Relaxed structures from a DFT study of these cases:
- (1,3-cyclohexadiene)(methylcyclopentadienyl)iridium adsorbed on a full inhibitor layer of (dimethylamino)trimethylsilane (bound by SiMe3(NMe2) + H* → SiC3H9* + C2H7N; 2.8 per nm²) on amorphous SiO2 with 4.1 OH per nm²
- the reaction O-H* + Ir(MeCp)(chd) → O-Ir(chd)* + MeCpH (Ir(MeCp)(chd) = (1,3-cyclohexadiene)(methylcyclopentadienyl)iridium) at a full inhibitor layer of (dimethylamino)trimethylsilane (bound by SiMe3(NMe2) + H* → SiC3H9* + C2H7N; 2.8 per nm²) on amorphous SiO2 with 4.1 OH per nm²
- the reaction O-[C3H9Si]* + Ir(MeCp)(chd) → O-Ir(chd)* + [C3H9Si]MeCp (Ir(MeCp)(chd) = (1,3-cyclohexadiene)(methylcyclopentadienyl)iridium) at a full inhibitor layer of (dimethylamino)trimethylsilane (bound by SiMe3(NMe2) + H* → SiC3H9* + C2H7N; 2.8 per nm²) on amorphous SiO2 with 4.1 OH per nm²
- the reaction O-H* + Ir(MeCp)(chd) → O-Ir(MeCp)(chd·H)* (Ir(MeCp)(chd) = (1,3-cyclohexadiene)(methylcyclopentadienyl)iridium) at a full inhibitor layer of (dimethylamino)trimethylsilane (bound by SiMe3(NMe2) + H* → SiC3H9* + C2H7N; 2.8 per nm²) on amorphous SiO2 with 4.1 OH per nm²
- (1,3-cyclohexadiene)(methylcyclopentadienyl)iridium adsorbed on a full inhibitor layer of (dimethylamino)trimethylsilane (bound by SiMe3(NMe2) + H* → SiC3H9* + C2H7N; 2.8 per nm²), less one molecule per cell, on amorphous SiO2 with 4.1 OH per nm²
- the reaction O-H* + Ir(MeCp)(chd) → O-Ir(chd)* + MeCpH (Ir(MeCp)(chd) = (1,3-cyclohexadiene)(methylcyclopentadienyl)iridium) at a full inhibitor layer of (dimethylamino)trimethylsilane (bound by SiMe3(NMe2) + H* → SiC3H9* + C2H7N; 2.8 per nm²), less one molecule per cell, on amorphous SiO2 with 4.1 OH per nm²
- the reaction O-H* + Ir(MeCp)(chd) → O-Ir(MeCp)(chd·H)* (Ir(MeCp)(chd) = (1,3-cyclohexadiene)(methylcyclopentadienyl)iridium) at a full inhibitor layer of (dimethylamino)trimethylsilane (bound by SiMe3(NMe2) + H* → SiC3H9* + C2H7N; 2.8 per nm²), less one molecule per cell, on amorphous SiO2 with 4.1 OH per nm²
- the reaction O-[C3H9Si]* + Ir(MeCp)(chd) → O-Ir(chd)* + [C3H9Si]MeCp (Ir(MeCp)(chd) = (1,3-cyclohexadiene)(methylcyclopentadienyl)iridium) at a full inhibitor layer of (dimethylamino)trimethylsilane (bound by SiMe3(NMe2) + H* → SiC3H9* + C2H7N; 2.8 per nm²), less one molecule per cell, on amorphous SiO2 with 4.1 OH per nm²

They can include metastable forms and reference structures, such as a clean host or a free molecule. Learned potentials proposed many of the starting structures, and made any amorphous part.

A slab (C24H59IrO60Si33), relaxed in r2SCAN+rVV10 with the first 34 atoms held:
177
Lattice="12.0481 0 0 -0.1842 12.0409 0 0 0 30" pbc="T T F"
H 6.495 8.504 6
H 1.397 2.37 6.221
H 5.891 4.253 6.189
H 11.44 11.547 6.236
O 0.269 11.591 6.618
O 0.771 2.226 6.933
O 8.161 3.645 7.092
H 10.633 4.226 7.212
Si 6.606 3.958 7.436
Si 6.571 8.685 7.449
Si 0.771 0.764 7.654
O 7.192 10.182 7.744
H 2.94 4.14 7.884
Si 9.444 3.98 8.027
O 5.941 2.668 8.148
O 7.549 7.546 8.092
O 5.076 8.57 8.086
O 2.237 0.405 8.21
O 6.488 5.182 8.481
O 9.145 0.083 8.704
O 11.695 0.874 8.784
O 9.067 5.368 8.81
O 3.884 10.753 8.875
O 9.703 2.679 8.951
Si 7.654 6.183 8.968
Si 7.948 10.878 9.001
Si 3.326 0.06 9.346
Si 10.2 1.178 9.301
Si 4.285 9.267 9.312
O 8.806 9.659 9.647
O 2.968 8.441 9.835
O 6.863 11.426 10.101
O 5.329 9.28 10.562
O 2.308 11.819 10.685
Si 3.004 4.301 9.328
O 2.994 5.896 9.466
O 4.466 1.167 9.662
Si 5.351 2.522 9.653
O 4.373 3.752 9.985
O 1.8 3.586 10.147
O 7.303 6.452 10.517
Si 2.838 7.022 10.583
O 6.543 2.649 10.746
O 10.335 1.103 10.908
Si 9.217 9.498 11.216
O 1.398 6.773 11.299
O 10.689 10.043 11.533
O 11.749 3.264 11.561
O 4.136 7.03 11.577
O 9.043 3.197 11.739
Si 1.317 3.309 11.671
O 9.025 7.977 11.697
Si 7.113 11.49 11.718
Si 10.449 2.378 11.918
Si 7.695 7.084 11.938
Si 4.985 8.389 11.907
Si 7.598 2.48 11.956
Si 2.006 0.288 12.135
O 7.896 0.896 12.063
O 8.201 10.382 12.095
O 1.993 1.923 12.219
O 0.313 11.858 12.389
O 6.426 7.96 12.516
O 1.735 4.564 12.641
Si 1.181 6.098 12.774
O 5.912 11.239 12.779
O 4.024 9.247 12.869
Si 11.385 10.667 12.856
O 8.029 5.976 13.048
O 2.751 11.593 13.246
O 10.674 1.89 13.43
O 7.043 2.904 13.418
O 11.751 6.046 13.446
O 0.221 9.43 13.423
O 1.939 7.2 13.707
Si 3.384 10.266 13.946
O 10.321 11.35 13.896
Si 1.149 8.483 14.362
Si 5.925 11.36 14.422
Si 10.168 0.803 14.512
H 4.186 3.5 14.631
Si 8.357 6.21 14.631
H 5.085 5.021 14.727
O 6.041 0.887 14.79
O 8.613 1.181 14.807
Si 7.213 1.993 14.764
O 9.739 7.058 14.76
H 6.699 7.696 14.757
H 1.51 2.25 14.943
Si 11.259 6.545 14.941
O 2.342 9.437 14.868
O 4.534 10.738 14.957
O 7.135 10.594 15.142
H 1.242 11.567 15.246
C 4.52 4.289 15.311
O 7.127 7.03 15.305
O 8.651 4.852 15.415
O 0.13 7.82 15.427
H 7.964 4.223 15.701
H 3.627 4.79 15.695
O 10.905 0.975 15.918
H 0.639 3.428 15.917
C 1.231 2.514 15.969
O 6.957 2.957 16.04
O 11.418 5.389 16.035
H 9.478 8.923 16.219
C 1.044 11.573 16.317
H 9.998 10.596 16.444
H 2.157 2.731 16.503
H 0.466 10.677 16.553
Si 0.309 1.08 16.712
Si 5.544 3.612 16.707
C 9.319 9.824 16.81
Si 7.565 10.412 16.758
H 2.004 11.495 16.834
H 4.339 1.454 17.025
H 6.494 8.21 17.176
H 2.724 9.083 17.244
H 10.179 2.948 17.27
H 8.421 0.7 17.359
H 6.64 5.741 17.371
H 5.339 9.536 17.375
H 6.675 0.486 17.532
C 6.371 9.225 17.553
C 7.642 -0.001 17.662
C 4.643 2.293 17.656
Si 11.1 5.236 17.666
H 9.255 6.892 17.804
H 9.59 9.607 17.847
H 8.959 4.063 17.86
C 6.095 4.943 17.878
C 10.001 3.765 17.97
H 3.744 2.725 18.104
H 10.824 7.658 18.097
H 1.253 4.194 18.196
C 2.43 8.753 18.229
H 5.213 5.391 18.346
H 1.323 5.96 18.292
C 10.231 6.762 18.279
H 0.324 9.491 18.411
C 12.007 1.156 18.547
H 5.25 1.904 18.476
C 0.706 5.084 18.514
H 6.521 9.211 18.636
H 10.945 0.984 18.732
H 6.722 4.538 18.675
H 4.732 11.393 18.74
H 7.577 11.847 18.733
C 1.157 8.958 18.841
H 0.224 2.108 19.008
H 10.137 3.382 18.984
H 4.251 7.665 18.974
H 0.516 0.363 19.054
C 3.237 7.992 19.145
H 2.78 0.602 19.228
H 10.066 6.685 19.358
H 0.581 5.035 19.599
C 4.338 11.338 19.751
C 3.088 12.022 19.966
C 1.184 8.353 20.132
Ir 2.769 9.934 20.068
C 2.473 7.748 20.324
H 6.163 10.6 20.586
H 0.374 8.334 20.845
C 5.387 11.325 20.845
H 6.068 0.262 20.899
C 2.474 11.687 21.215
H 2.619 5.891 21.362
C 2.901 6.939 21.499
H 1.481 12.032 21.479
H 3.983 6.982 21.629
C 3.247 10.741 21.983
C 4.733 10.96 22.184
H 2.433 7.294 22.417
H 5.172 10.045 22.589
H 2.732 10.297 22.833
H 4.901 11.743 22.934

A slab (C24H59IrO60Si33), relaxed in r2SCAN+rVV10 with the first 34 atoms held:
177
Lattice="12.0481 0 0 -0.1842 12.0409 0 0 0 30" pbc="T T F"
H 6.495 8.504 6
H 1.397 2.37 6.221
H 5.891 4.253 6.189
H 11.44 11.547 6.236
O 0.269 11.591 6.618
O 0.771 2.226 6.933
O 8.161 3.645 7.092
H 10.633 4.226 7.212
Si 6.606 3.958 7.436
Si 6.571 8.685 7.449
Si 0.771 0.764 7.654
O 7.192 10.182 7.744
H 2.94 4.14 7.884
Si 9.444 3.98 8.027
O 5.941 2.668 8.148
O 7.549 7.546 8.092
O 5.076 8.57 8.086
O 2.237 0.405 8.21
O 6.488 5.182 8.481
O 9.145 0.083 8.704
O 11.695 0.874 8.784
O 9.067 5.368 8.81
O 3.884 10.753 8.875
O 9.703 2.679 8.951
Si 7.654 6.183 8.968
Si 7.948 10.878 9.001
Si 3.326 0.06 9.346
Si 10.2 1.178 9.301
Si 4.285 9.267 9.312
O 8.806 9.659 9.647
O 2.968 8.441 9.835
O 6.863 11.426 10.101
O 5.329 9.28 10.562
O 2.308 11.819 10.685
Si 3.004 4.301 9.328
O 2.996 5.896 9.465
O 4.466 1.167 9.662
Si 5.351 2.522 9.653
O 4.373 3.752 9.985
O 1.799 3.586 10.144
O 7.303 6.452 10.517
Si 2.837 7.022 10.582
O 6.542 2.649 10.746
O 10.335 1.104 10.909
Si 9.215 9.499 11.217
O 1.396 6.772 11.295
O 10.686 10.046 11.535
O 11.748 3.266 11.558
O 4.134 7.03 11.577
O 9.041 3.199 11.738
Si 1.316 3.309 11.668
O 9.023 7.978 11.698
Si 7.112 11.491 11.718
Si 10.447 2.382 11.915
Si 7.694 7.085 11.938
Si 4.983 8.389 11.907
Si 7.597 2.481 11.955
Si 2.005 0.288 12.135
O 7.896 0.897 12.064
O 8.199 10.382 12.095
O 1.992 1.923 12.216
O 0.312 11.858 12.389
O 6.424 7.96 12.517
O 1.735 4.564 12.638
Si 1.179 6.097 12.77
O 5.912 11.239 12.778
O 4.021 9.249 12.867
Si 11.382 10.67 12.859
O 8.025 5.977 13.05
O 2.75 11.594 13.248
O 10.673 1.897 13.428
O 7.043 2.907 13.418
O 11.75 6.042 13.444
O 0.213 9.431 13.426
O 1.937 7.203 13.7
Si 3.383 10.266 13.945
O 10.322 11.358 13.9
Si 1.145 8.482 14.36
Si 5.924 11.36 14.422
Si 10.169 0.813 14.514
H 4.165 3.466 14.649
Si 8.353 6.211 14.632
H 5.059 4.989 14.741
H 6.691 7.69 14.749
O 6.039 0.888 14.788
O 8.612 1.186 14.806
Si 7.211 1.995 14.763
O 9.739 7.052 14.762
H 1.528 2.218 14.907
Si 11.258 6.537 14.94
O 2.338 9.437 14.863
O 4.534 10.736 14.956
O 7.136 10.6 15.143
C 4.498 4.257 15.327
O 7.126 7.036 15.307
H 1.197 11.509 15.267
O 8.642 4.851 15.415
O 0.13 7.813 15.426
H 7.952 4.226 15.704
H 3.604 4.756 15.713
O 10.906 0.992 15.919
C 1.261 2.492 15.932
H 0.685 3.417 15.882
O 6.951 2.955 16.042
O 11.416 5.379 16.032
H 9.477 8.914 16.207
C 1.021 11.555 16.341
H 10.015 10.582 16.414
H 2.194 2.694 16.461
H 0.442 10.672 16.622
Si 0.318 1.088 16.702
Si 5.534 3.589 16.719
C 9.332 9.82 16.793
Si 7.584 10.423 16.754
H 1.992 11.49 16.839
H 4.373 1.406 17.054
H 6.453 8.249 17.161
H 2.505 9.116 17.178
H 10.152 2.943 17.293
H 8.462 0.71 17.352
H 6.586 5.742 17.367
H 6.717 0.509 17.527
H 5.359 9.609 17.469
C 6.389 9.255 17.574
C 7.679 0.014 17.657
C 4.656 2.258 17.676
Si 11.099 5.227 17.664
H 8.938 4.087 17.837
H 9.286 6.919 17.813
H 9.612 9.607 17.829
C 6.075 4.929 17.884
C 9.973 3.777 17.973
H 3.746 2.676 18.117
H 1.26 4.179 18.15
H 10.874 7.654 18.088
C 2.327 8.736 18.17
H 1.313 5.939 18.317
C 10.263 6.771 18.28
H 5.192 5.35 18.375
C -0.001 1.212 18.537
H 5.271 1.896 18.503
C 0.705 5.049 18.505
H 4.191 7.578 18.603
H 6.603 9.198 18.646
H 6.731 4.539 18.665
H 0.31 9.565 18.692
H 7.618 11.864 18.728
H 11.043 0.847 18.766
H 0.085 2.22 18.94
C 3.223 7.927 18.929
H 10.084 3.412 18.997
C 1.172 8.981 18.972
H 0.709 0.571 19.067
H 5.101 11.408 19.149
H 2.998 0.53 19.344
H 10.107 6.702 19.361
H 0.584 4.955 19.588
Ir 2.936 9.823 20.049
C 4.466 11.279 20.016
C 3.192 11.922 20.125
C 2.619 7.639 20.205
C 1.353 8.294 20.221
H 5.573 9.686 20.941
H 0.653 8.278 21.043
H 2.906 5.701 21.056
C 4.721 10.347 21.087
C 3.176 6.743 21.256
H 4.264 6.806 21.287
C 2.442 11.494 21.278
H 1.395 11.79 21.294
H 2.792 7.008 22.242
C 4.475 10.76 22.525
C 3.11 11.449 22.639
H 5.282 11.419 22.87
H 3.395 0.426 23.038
H 4.511 9.87 23.158
H 2.462 10.908 23.332

A slab (C12H44O60Si33), relaxed in r2SCAN+rVV10 with the first 34 atoms held:
149
Lattice="12.0481 0 0 -0.1842 12.0409 0 0 0 27.5" pbc="T T F"
H 6.495 8.504 6
H 1.397 2.37 6.221
H 5.891 4.253 6.189
H 11.44 11.547 6.235
O 0.269 11.591 6.618
O 0.771 2.226 6.933
O 8.161 3.645 7.092
H 10.633 4.226 7.212
Si 6.606 3.958 7.436
Si 6.571 8.685 7.449
Si 0.771 0.764 7.654
O 7.192 10.182 7.743
H 2.94 4.14 7.884
Si 9.444 3.98 8.027
O 5.941 2.668 8.148
O 7.549 7.546 8.092
O 5.076 8.57 8.086
O 2.237 0.405 8.21
O 6.488 5.182 8.481
O 9.145 0.083 8.704
O 11.695 0.874 8.784
O 9.067 5.368 8.81
O 3.884 10.753 8.875
O 9.703 2.679 8.951
Si 7.654 6.183 8.968
Si 7.948 10.878 9
Si 3.326 0.06 9.347
Si 10.2 1.178 9.301
Si 4.285 9.267 9.312
O 8.806 9.659 9.647
O 2.968 8.441 9.835
O 6.863 11.426 10.101
O 5.329 9.28 10.562
O 2.308 11.819 10.685
Si 3.009 4.298 9.328
O 3.026 5.894 9.453
O 4.472 1.161 9.663
Si 5.357 2.517 9.658
O 4.372 3.74 9.991
O 1.793 3.604 10.15
O 7.296 6.458 10.514
Si 2.856 7.017 10.57
O 6.547 2.643 10.759
O 10.334 1.098 10.91
Si 9.209 9.49 11.215
O 1.412 6.767 11.269
O 10.68 10.046 11.51
O 11.748 3.25 11.583
O 4.143 7.03 11.575
Si 1.316 3.313 11.675
O 9.019 7.971 11.704
Si 7.107 11.481 11.718
O 9.048 3.178 11.769
Si 10.454 2.356 11.94
Si 7.686 7.08 11.94
Si 4.98 8.394 11.912
Si 7.599 2.467 11.973
Si 1.998 0.294 12.127
O 7.893 0.882 12.075
O 8.193 10.371 12.097
O 1.997 1.927 12.212
O 0.304 11.861 12.375
O 6.42 7.962 12.523
O 1.735 4.57 12.643
Si 1.186 6.108 12.743
Si 11.386 10.658 12.83
O 5.899 11.227 12.771
O 4.006 9.241 12.876
O 8.004 5.956 13.039
O 2.741 11.598 13.236
O 10.686 1.853 13.45
O 7.053 2.881 13.443
O 11.733 6.084 13.356
O 0.222 9.413 13.372
O 1.941 7.204 13.691
Si 3.358 10.271 13.943
O 10.332 11.313 13.899
Si 1.139 8.484 14.337
Si 5.908 11.338 14.415
Si 10.185 0.761 14.533
Si 8.34 6.157 14.624
O 9.726 6.996 14.748
H 6.674 7.623 14.747
O 6.056 0.86 14.8
O 8.633 1.148 14.828
Si 7.233 1.961 14.783
H 4.143 3.16 14.754
H 4.888 4.764 14.774
Si 11.259 6.522 14.871
O 2.291 9.478 14.869
H 1.888 0.955 14.951
O 4.508 10.744 14.953
O 7.1 10.543 15.134
O 7.115 6.979 15.312
C 4.416 4.001 15.398
O 8.641 4.794 15.396
O 0.105 7.808 15.379
H 1.287 2.497 15.555
H 7.956 4.184 15.725
H 3.488 4.424 15.794
O 10.924 0.886 15.948
C 1.62 1.5 15.858
O 11.506 5.328 15.906
H 0.071 10.303 16.04
O 6.977 2.903 16.077
H 9.825 9.998 16.218
H 2.534 1.609 16.443
H 9.054 8.441 16.474
Si 0.278 0.621 16.797
Si 5.547 3.478 16.777
C 9.099 9.466 16.834
Si 7.456 10.302 16.759
C 0.372 10.832 16.943
H 5.934 8.353 17.003
H 1.421 10.598 17.137
H 4.615 1.221 17.263
H 6.494 5.717 17.282
H 8.632 0.469 17.37
H 10.223 3.019 17.378
H 6.873 0.509 17.528
H 1.542 3.814 17.512
C 6.09 9.296 17.528
H 5.146 9.845 17.533
Si 11.488 5.16 17.56
C 7.573 11.928 17.664
C 4.801 2.137 17.829
H 1.849 5.529 17.794
H 11.823 10.424 17.762
H 9.209 4.369 17.873
C 6.045 4.904 17.855
H 9.471 9.457 17.861
C 10.188 3.909 18.01
C 1.183 4.697 18.042
H 10.024 7.067 18.146
H 11.707 7.592 18.057
H 3.847 2.484 18.236
H 5.165 5.306 18.364
C 11.052 6.778 18.373
C 0.103 1.245 18.541
H 0.14 2.325 18.645
H 6.754 4.584 18.623
H 6.346 9.057 18.564
H 5.448 1.893 18.675
H 7.656 11.715 18.735
H 11.215 0.891 18.98
H 0.922 0.821 19.13
H 10.274 3.596 19.053
H 1.273 4.509 19.115
H 11.131 6.677 19.459

A slab (C21H51IrO60Si32), relaxed in r2SCAN+rVV10 with the first 34 atoms held:
165
Lattice="12.0481 0 0 -0.1842 12.0409 0 0 0 30" pbc="T T F"
H 6.495 8.504 6
H 1.397 2.37 6.221
H 5.891 4.253 6.189
H 11.44 11.547 6.236
O 0.269 11.591 6.618
O 0.771 2.226 6.933
O 8.161 3.645 7.092
H 10.633 4.226 7.212
Si 6.606 3.958 7.436
Si 6.571 8.685 7.449
Si 0.771 0.764 7.654
O 7.192 10.182 7.744
H 2.94 4.14 7.884
Si 9.444 3.98 8.027
O 5.941 2.668 8.148
O 7.549 7.546 8.092
O 5.076 8.57 8.086
O 2.237 0.405 8.21
O 6.488 5.182 8.481
O 9.145 0.083 8.704
O 11.695 0.874 8.784
O 9.067 5.368 8.81
O 3.884 10.753 8.875
O 9.703 2.679 8.951
Si 7.654 6.183 8.968
Si 7.948 10.878 9.001
Si 3.326 0.06 9.346
Si 10.2 1.178 9.301
Si 4.285 9.267 9.312
O 8.806 9.659 9.647
O 2.968 8.441 9.835
O 6.863 11.426 10.101
O 5.329 9.28 10.562
O 2.308 11.819 10.685
Si 3.015 4.301 9.329
O 3.043 5.897 9.454
O 4.472 1.16 9.661
Si 5.359 2.514 9.658
O 4.376 3.739 9.991
O 1.799 3.617 10.156
O 7.288 6.451 10.516
Si 2.865 7.02 10.57
O 6.545 2.634 10.763
O 10.338 1.094 10.907
Si 9.214 9.471 11.208
O 1.421 6.779 11.264
O 10.702 9.994 11.48
O 11.74 3.268 11.563
O 4.143 7.039 11.585
O 9.048 3.179 11.746
Si 1.307 3.324 11.675
O 9.007 7.955 11.702
Si 7.117 11.47 11.719
Si 10.455 2.363 11.921
Si 7.667 7.077 11.944
Si 4.971 8.409 11.921
Si 7.606 2.458 11.968
Si 1.993 0.294 12.13
O 7.901 0.874 12.076
O 8.208 10.363 12.087
O 1.973 1.929 12.209
O 0.305 11.833 12.359
O 6.411 7.969 12.53
O 1.709 4.584 12.65
Si 1.185 6.133 12.739
Si 11.387 10.627 12.802
O 5.917 11.208 12.778
O 3.987 9.256 12.881
O 7.974 5.952 13.053
O 11.72 6.157 13.315
O 2.735 11.62 13.258
O 10.693 1.856 13.427
O 7.088 2.871 13.447
O 0.211 9.395 13.387
O 1.949 7.213 13.703
O 10.282 11.284 13.807
Si 3.35 10.288 13.959
Si 1.139 8.487 14.359
Si 5.93 11.322 14.423
Si 10.216 0.719 14.477
Si 8.337 6.174 14.628
H 4.303 3.498 14.65
O 9.701 7.051 14.711
O 6.098 0.848 14.798
O 8.683 1.137 14.839
Si 7.277 1.943 14.782
H 5.236 4.997 14.764
Si 11.232 6.562 14.838
H 6.643 7.596 14.829
O 2.273 9.503 14.894
O 4.52 10.743 14.955
H 0.78 3.218 15.101
O 7.121 10.527 15.141
H 1.829 1.794 15.238
C 4.648 4.276 15.337
O 8.713 4.813 15.405
O 7.107 6.937 15.358
O 0.117 7.783 15.401
H 8.04 4.172 15.72
H 3.767 4.796 15.72
O 11.081 0.739 15.817
C 1.239 2.521 15.805
O 11.403 5.314 15.848
H 10.586 4.802 15.949
O 7.052 2.903 16.066
H 9.288 8.635 16.35
H 1.935 3.091 16.424
H 9.968 10.262 16.412
Si 5.63 3.553 16.741
Si 12.016 1.647 16.842
H 3.088 7.328 16.77
Si 7.528 10.328 16.764
H 4.404 1.392 16.918
C 9.221 9.598 16.852
H 10.001 3.056 17.126
H 6.189 8.254 17.147
H 8.521 0.58 17.348
H 1.544 5.175 17.27
H 6.769 0.46 17.55
H 6.723 5.648 17.489
H 5.242 9.717 17.471
H 1.255 11.803 17.476
C 4.661 2.213 17.592
C 6.231 9.26 17.565
C 3.003 6.814 17.716
C 7.526 11.963 17.662
C 10.863 2.805 17.752
H 0.066 9.27 17.792
H 11.081 6.969 17.858
H 9.493 9.449 17.901
C 0.78 0.452 18.011
H 3.726 2.65 17.956
H 11.344 3.742 18.041
C 6.231 4.801 17.969
C 2.189 5.668 17.983
H 5.189 1.805 18.456
H 5.391 5.193 18.546
H -0.149 11.897 18.545
H 6.456 9.165 18.631
H 10.468 2.332 18.655
H 6.936 4.34 18.666
C -0.033 8.705 18.711
H 7.658 11.759 18.729
H 1.384 0.978 18.755
C 11.386 7.41 18.803
C 3.653 7.183 18.927
H 4.324 8.016 19.057
Ir 1.409 7.266 19.262
C 2.35 5.293 19.366
H 0.865 3.769 19.631
H 2.52 3.23 19.937
C 3.242 6.267 19.941
H 9.517 7.593 19.857
C 0.605 9.103 19.929
C 1.827 4.072 20.045
H 10.275 6.016 19.98
C 10.486 7.089 19.979
H 1.215 9.996 19.993
H 3.566 6.279 20.971
C 0.479 8.118 20.977
H 1.689 4.251 21.111
C 11.172 7.51 21.285
H 10.559 8.228 21.844
H 1.115 8.275 21.845
H 11.312 6.647 21.942

A slab (C21H51IrO60Si32), relaxed in r2SCAN+rVV10 with the first 34 atoms held:
165
Lattice="12.0481 0 0 -0.1842 12.0409 0 0 0 30" pbc="T T F"
H 6.495 8.504 6
H 1.397 2.37 6.221
H 5.891 4.253 6.189
H 11.44 11.547 6.236
O 0.269 11.591 6.618
O 0.771 2.226 6.933
O 8.161 3.645 7.092
H 10.633 4.226 7.212
Si 6.606 3.958 7.436
Si 6.571 8.685 7.449
Si 0.771 0.764 7.654
O 7.192 10.182 7.744
H 2.94 4.14 7.884
Si 9.444 3.98 8.027
O 5.941 2.668 8.148
O 7.549 7.546 8.092
O 5.076 8.57 8.086
O 2.237 0.405 8.21
O 6.488 5.182 8.481
O 9.145 0.083 8.704
O 11.695 0.874 8.784
O 9.067 5.368 8.81
O 3.884 10.753 8.875
O 9.703 2.679 8.951
Si 7.654 6.183 8.968
Si 7.948 10.878 9.001
Si 3.326 0.06 9.346
Si 10.2 1.178 9.301
Si 4.285 9.267 9.312
O 8.806 9.659 9.647
O 2.968 8.441 9.835
O 6.863 11.426 10.101
O 5.329 9.28 10.562
O 2.308 11.819 10.685
Si 3.013 4.301 9.329
O 3.037 5.897 9.458
O 4.472 1.161 9.662
Si 5.358 2.515 9.657
O 4.375 3.74 9.991
O 1.797 3.616 10.155
O 7.289 6.45 10.517
Si 2.862 7.021 10.573
O 6.545 2.636 10.761
O 10.339 1.094 10.907
Si 9.215 9.472 11.208
O 1.419 6.783 11.272
O 10.703 9.994 11.481
O 11.741 3.27 11.567
O 4.141 7.04 11.586
O 9.049 3.181 11.745
Si 1.308 3.326 11.675
O 9.007 7.956 11.703
Si 7.118 11.472 11.718
Si 10.455 2.364 11.921
Si 7.668 7.078 11.945
Si 4.971 8.41 11.921
Si 7.607 2.461 11.965
Si 1.993 0.295 12.129
O 7.902 0.876 12.074
O 8.209 10.366 12.087
O 1.974 1.93 12.208
O 0.305 11.835 12.36
O 6.411 7.969 12.53
O 1.714 4.585 12.649
Si 1.188 6.133 12.746
Si 11.388 10.628 12.803
O 5.916 11.211 12.775
O 3.988 9.257 12.882
O 7.976 5.955 13.056
O 11.725 6.149 13.331
O 2.735 11.622 13.257
O 10.691 1.857 13.427
O 7.091 2.876 13.444
O 0.214 9.396 13.387
O 1.951 7.215 13.709
O 10.283 11.284 13.809
Si 3.351 10.291 13.959
Si 1.14 8.49 14.362
Si 5.928 11.329 14.419
Si 10.212 0.72 14.477
H 4.298 3.474 14.611
Si 8.341 6.178 14.63
H 5.285 4.939 14.668
O 9.706 7.054 14.714
O 6.093 0.856 14.793
O 8.679 1.138 14.836
Si 7.276 1.948 14.778
H 6.649 7.603 14.83
Si 11.237 6.565 14.851
O 2.275 9.507 14.895
O 4.52 10.747 14.954
H 1.789 1.771 15.119
H 0.771 3.222 15.065
O 7.122 10.538 15.139
C 4.666 4.268 15.268
O 8.716 4.816 15.407
O 7.112 6.944 15.359
O 0.119 7.791 15.407
H 3.801 4.837 15.616
C 1.247 2.499 15.73
H 8.043 4.173 15.718
O 11.069 0.744 15.822
O 11.403 5.329 15.877
H 10.592 4.804 15.96
O 7.049 2.91 16.061
H 1.991 3.035 16.323
H 9.281 8.654 16.316
H 9.964 10.276 16.446
Si 5.616 3.567 16.706
Si 0.01 1.63 16.813
H 3.173 7.353 16.753
Si 7.521 10.337 16.763
H 4.398 1.402 16.881
C 9.21 9.598 16.853
H 6.129 8.287 17.112
H 10.077 3.063 17.187
H 1.852 5.039 17.191
H 8.53 0.582 17.351
H 1.308 11.772 17.367
H 6.661 5.688 17.453
H 5.234 9.769 17.487
H 6.776 0.477 17.55
C 4.643 2.227 17.553
C 6.21 9.28 17.556
C 3.085 6.836 17.698
H 0.09 9.225 17.726
C 7.529 11.971 17.663
C 10.96 2.798 17.777
C 0.859 0.417 17.936
H 3.703 2.658 17.91
C 6.193 4.828 17.934
C 2.407 5.603 17.926
H 9.467 9.413 17.899
H 11.464 3.728 18.047
H 10.907 6.987 18.02
H 5.168 1.827 18.423
H 5.348 5.196 18.52
H -0.051 11.858 18.491
H 6.914 4.38 18.623
H 6.445 9.148 18.616
H 1.495 0.927 18.664
H 10.596 2.326 18.694
C 0.047 8.722 18.683
H 7.657 11.765 18.73
C 11.406 7.479 18.847
C 3.601 7.291 18.948
H 4.171 8.193 19.102
Ir 1.42 7.2 19.185
C 2.503 5.283 19.321
H 1.155 3.621 19.459
H 1.486 9.935 19.718
C 0.784 9.117 19.859
H 2.791 3.286 20.033
C 2.005 4.047 19.991
C 3.27 6.323 19.954
C 11.597 6.894 20.152
H 11.271 5.861 20.255
H 1.693 4.257 21.015
H 3.57 6.344 20.99
C 0.113 9.078 21.218
H 11.476 9.93 21.32
C 11.419 7.747 21.393
H 10.35 7.911 21.582
H 0.874 9.2 21.992
H 11.804 7.201 22.258
